At the RPBE//rev-vdW-DF2 level, the reaction MoCp(CO)2(NO)* + O* → Mo(cyclo[CCHCHCHCH])(CO)2(NO)* + OH* on Mo(110) (remark: this method puts whole depositions too far uphill; a ligand is bound by another atom than usual) shows a ΔrE for separately adsorbed species of 1.50 eV.

According to optB88-vdW//rev-vdW-DF2, the reaction N2H4* → 2 NH2* on Ru(0001) precovered with 1.3 PhEt per nm² (1.59 nm² cell, PhEt: ethylbenzene) (remark: not checked against measurements) has a ΔrE for separately adsorbed species of -1.73 eV.